Calculated properties

Crystal & Space group & Method & ΔEf [eV atom⁻¹] \\
\hline
CNSOF5 & P-1, No. 2 & r2SCAN+rVV10 & -1.3 \\